Simulation summary

formula & space group & case & functional & average volume per atom [Å3/atom] \\
\hline
KLaTi₂O₆ & Amm2, no. 38 & at 4 GPa & MACE-MPA-0 (machine-learned potential) & 12 \\